Computed values

anti-K2NiF4-type K4OBr2, electron transport | HSE06 with spin–orbit coupling | Seebeck coefficient at 300 K (doping 1e+18 per cm³) -381 μV/K | Seebeck coefficient at 300 K (doping 1e+19 per cm³) -193 μV/K | Seebeck coefficient at 300 K (doping 1e+20 per cm³) -59 μV/K
double perovskite Sr2ZnWO6 (P2_1/c), electron transport | HSE06 with spin–orbit coupling | Seebeck coefficient at 300 K (doping 1e+18 per cm³) -681 μV/K | Seebeck coefficient at 300 K (doping 1e+19 per cm³) -483 μV/K | Seebeck coefficient at 300 K (doping 1e+20 per cm³) -295 μV/K | Seebeck coefficient at 300 K (doping 1e+21 per cm³) -141 μV/K
BaAsS2 (P2_1/c), holes in the valence band | r2SCAN with spin–orbit coupling | Seebeck coefficient at 300 K (doping 1e+18 per cm³) 656 μV/K | Seebeck coefficient at 300 K (doping 1e+19 per cm³) 458 μV/K | Seebeck coefficient at 300 K (doping 1e+20 per cm³) 259 μV/K | Seebeck coefficient at 300 K (doping 1e+21 per cm³) 70 μV/K
Y2Be2GeO7 (P-421m), electrons | r2SCAN with spin–orbit coupling | Seebeck coefficient at 300 K (doping 1e+18 per cm³) -414 μV/K | Seebeck coefficient at 300 K (doping 1e+19 per cm³) -223 μV/K | Seebeck coefficient at 300 K (doping 1e+20 per cm³) -75 μV/K
PbS (Pnma), electrons | r2SCAN with spin–orbit coupling (remark: The undoped crystal's own electrons and holes change the coefficient by 10 μV/K or more up to 10¹⁸ per cm³ at 900 K, and the second set's often at heavier doping and lower temperature too. Those values hang on the gap, and on giving electrons and holes the same relaxation time. r2SCAN usually makes a gap too narrow. HSE06 gives these bands a gap of 1.31 eV) | Seebeck coefficient at 300 K (doping 1e+18 per cm³) -434 μV/K | Seebeck coefficient at 300 K (doping 1e+19 per cm³) -248 μV/K | Seebeck coefficient at 300 K (doping 1e+20 per cm³) -111 μV/K | Seebeck coefficient at 300 K (doping 1e+21 per cm³) -59 μV/K
SrCaSn2Te4 (P2/m), electrons | HSE06 with spin–orbit coupling | Seebeck coefficient at 300 K (doping 1e+18 per cm³) -344 μV/K | Seebeck coefficient at 300 K (doping 1e+19 per cm³) -166 μV/K | Seebeck coefficient at 300 K (doping 1e+20 per cm³) -72 μV/K | Seebeck coefficient at 300 K (doping 1e+21 per cm³) -37 μV/K
SrBi2O4 (R-3m), holes in the valence band | r2SCAN with spin–orbit coupling | Seebeck coefficient at 300 K (doping 1e+18 per cm³) 690 μV/K | Seebeck coefficient at 300 K (doping 1e+19 per cm³) 492 μV/K | Seebeck coefficient at 300 K (doping 1e+20 per cm³) 294 μV/K | Seebeck coefficient at 300 K (doping 1e+21 per cm³) 109 μV/K
MgCd2S3 (Imm2), electron transport | HSE06 with spin–orbit coupling | Seebeck coefficient at 300 K (doping 1e+18 per cm³) -298 μV/K | Seebeck coefficient at 300 K (doping 1e+19 per cm³) -124 μV/K | Seebeck coefficient at 300 K (doping 1e+20 per cm³) -33 μV/K
CdP4 (P2_1/c), holes in the valence band | HSE06 with spin–orbit coupling | Seebeck coefficient at 300 K (doping 1e+18 per cm³) 349 μV/K | Seebeck coefficient at 300 K (doping 1e+19 per cm³) 170 μV/K | Seebeck coefficient at 300 K (doping 1e+20 per cm³) 90 μV/K | Seebeck coefficient at 300 K (doping 1e+21 per cm³) 35 μV/K
MgTi4(PO4)6 (R-3), electron transport | HSE06 with spin–orbit coupling (remark: The electrons are so heavy that they may hop rather than move in bands, which the calculation assumes) | Seebeck coefficient at 300 K (doping 1e+18 per cm³) -763 μV/K | Seebeck coefficient at 300 K (doping 1e+19 per cm³) -564 μV/K | Seebeck coefficient at 300 K (doping 1e+20 per cm³) -366 μV/K | Seebeck coefficient at 300 K (doping 1e+21 per cm³) -168 μV/K
LiAgV2O4F4 (P2/c), holes | r2SCAN with spin–orbit coupling (remark: The holes are so heavy that they may hop rather than move in bands, which the calculation assumes) | Seebeck coefficient at 300 K (doping 1e+18 per cm³) 804 μV/K | Seebeck coefficient at 300 K (doping 1e+19 per cm³) 606 μV/K | Seebeck coefficient at 300 K (doping 1e+20 per cm³) 407 μV/K | Seebeck coefficient at 300 K (doping 1e+21 per cm³) 208 μV/K
AgNbO(SeO3)2 (Cmcm), electron transport | HSE06 with spin–orbit coupling | Seebeck coefficient at 300 K (doping 1e+18 per cm³) -663 μV/K | Seebeck coefficient at 300 K (doping 1e+19 per cm³) -464 μV/K | Seebeck coefficient at 300 K (doping 1e+20 per cm³) -267 μV/K | Seebeck coefficient at 300 K (doping 1e+21 per cm³) -87 μV/K
Ba4Ti3O10 (Fmm2), holes in the valence band | r2SCAN with spin–orbit coupling | Seebeck coefficient at 300 K (doping 1e+18 per cm³) 773 μV/K | Seebeck coefficient at 300 K (doping 1e+19 per cm³) 575 μV/K | Seebeck coefficient at 300 K (doping 1e+20 per cm³) 376 μV/K | Seebeck coefficient at 300 K (doping 1e+21 per cm³) 174 μV/K
LiMgAsO4 (Pnma), holes | HSE06 with spin–orbit coupling | Seebeck coefficient at 300 K (doping 1e+18 per cm³) 639 μV/K | Seebeck coefficient at 300 K (doping 1e+19 per cm³) 442 μV/K | Seebeck coefficient at 300 K (doping 1e+20 per cm³) 250 μV/K | Seebeck coefficient at 300 K (doping 1e+21 per cm³) 99 μV/K
ordered Mg0.4Cd0.2Zn0.4Te (I-4m2), holes in the valence band | HSE06 with spin–orbit coupling | Seebeck coefficient at 300 K (doping 1e+18 per cm³) 457 μV/K | Seebeck coefficient at 300 K (doping 1e+19 per cm³) 272 μV/K | Seebeck coefficient at 300 K (doping 1e+20 per cm³) 126 μV/K | Seebeck coefficient at 300 K (doping 1e+21 per cm³) 32 μV/K
ZnGaAlSe4 (I-4), electrons | HSE06 with spin–orbit coupling | Seebeck coefficient at 300 K (doping 1e+18 per cm³) -283 μV/K | Seebeck coefficient at 300 K (doping 1e+19 per cm³) -114 μV/K | Seebeck coefficient at 300 K (doping 1e+20 per cm³) -31 μV/K
Ga2Te5 (I4/m), electron transport | HSE06 with spin–orbit coupling | Seebeck coefficient at 300 K (doping 1e+18 per cm³) -441 μV/K | Seebeck coefficient at 300 K (doping 1e+19 per cm³) -252 μV/K | Seebeck coefficient at 300 K (doping 1e+20 per cm³) -110 μV/K | Seebeck coefficient at 300 K (doping 1e+21 per cm³) -52 μV/K
BaAg2SnS4 (I222), holes | r2SCAN with spin–orbit coupling (remark: The undoped crystal's own electrons and holes change the coefficient by 10 μV/K or more up to 10¹⁸ per cm³ at 900 K, and the second set's often at heavier doping and lower temperature too. Those values hang on the gap, and on giving electrons and holes the same relaxation time. r2SCAN usually makes a gap too narrow. HSE06 gives these bands a gap of 1.38 eV) | Seebeck coefficient at 300 K (doping 1e+18 per cm³) 405 μV/K | Seebeck coefficient at 300 K (doping 1e+19 per cm³) 214 μV/K | Seebeck coefficient at 300 K (doping 1e+20 per cm³) 70 μV/K
Sb2TeSe2 (R3m), electrons | r2SCAN with spin–orbit coupling (remark: The undoped crystal's own electrons and holes change the coefficient by 10 μV/K or more up to 10¹⁹ per cm³ at 600 K and up to 10¹⁹ at 900 K, and the second set's often at heavier doping and lower temperature too. Those values, of which some even have their sign reversed, hang on the gap, and on giving electrons and holes the same relaxation time. r2SCAN usually makes a gap too narrow. HSE06 gives these bands a gap of 0.32 eV) | Seebeck coefficient at 300 K (doping 1e+18 per cm³) -305 μV/K | Seebeck coefficient at 300 K (doping 1e+19 per cm³) -130 μV/K | Seebeck coefficient at 300 K (doping 1e+20 per cm³) -54 μV/K
ZnIn2Te4 (P-42m), holes in the valence band | r2SCAN with spin–orbit coupling (remark: The undoped crystal's own electrons and holes change the coefficient by 10 μV/K or more up to 10¹⁸ per cm³ at 900 K, and the second set's often at heavier doping and lower temperature too. Those values hang on the gap, and on giving electrons and holes the same relaxation time. r2SCAN usually makes a gap too narrow. HSE06 gives these bands a gap of 1.23 eV) | Seebeck coefficient at 300 K (doping 1e+18 per cm³) 376 μV/K | Seebeck coefficient at 300 K (doping 1e+19 per cm³) 205 μV/K | Seebeck coefficient at 300 K (doping 1e+20 per cm³) 111 μV/K | Seebeck coefficient at 300 K (doping 1e+21 per cm³) 41 μV/K
LiP5 (Pna2_1), holes in the valence band | r2SCAN with spin–orbit coupling | Seebeck coefficient at 300 K (doping 1e+18 per cm³) 561 μV/K | Seebeck coefficient at 300 K (doping 1e+19 per cm³) 364 μV/K | Seebeck coefficient at 300 K (doping 1e+20 per cm³) 177 μV/K | Seebeck coefficient at 300 K (doping 1e+21 per cm³) 50 μV/K
CaV2O2F8 (C2/m), electrons | r2SCAN with spin–orbit coupling (remark: The electrons are so heavy that they may hop rather than move in bands, which the calculation assumes) | Seebeck coefficient at 300 K (doping 1e+18 per cm³) -798 μV/K | Seebeck coefficient at 300 K (doping 1e+19 per cm³) -600 μV/K | Seebeck coefficient at 300 K (doping 1e+20 per cm³) -402 μV/K | Seebeck coefficient at 300 K (doping 1e+21 per cm³) -210 μV/K
CaZn(CO3)2 (R-3), holes | HSE06 with spin–orbit coupling | Seebeck coefficient at 300 K (doping 1e+18 per cm³) 743 μV/K | Seebeck coefficient at 300 K (doping 1e+19 per cm³) 545 μV/K | Seebeck coefficient at 300 K (doping 1e+20 per cm³) 348 μV/K | Seebeck coefficient at 300 K (doping 1e+21 per cm³) 163 μV/K
hexagonal WO3 (P6/mmm), holes in the valence band | HSE06 with spin–orbit coupling | Seebeck coefficient at 300 K (doping 1e+18 per cm³) 719 μV/K | Seebeck coefficient at 300 K (doping 1e+19 per cm³) 520 μV/K | Seebeck coefficient at 300 K (doping 1e+20 per cm³) 322 μV/K | Seebeck coefficient at 300 K (doping 1e+21 per cm³) 128 μV/K